Computed values

compound & symmetry & system & theory & remark & ⁹¹Zr anisotropic hyperfine coupling constant b (A∥ = a + 2b) [MHz] \\
\hline
monoclinic O2Zr & #14 & Mn_Zr defect, charge +2, spin 1/2, about C1 symmetry, nucleus: Zr with 7 O at 2.03 to 2.33 Å, 3.94 Å from the atom with the most spin & r2SCAN on HSE06 geometries & hardly checked against measurements for such a metal; the ground state is unsure; may be spin-contaminated; the isotropic part lacks core polarization; in a test radical the isotropic part was over 25% off the all-electron value & -1.15 \\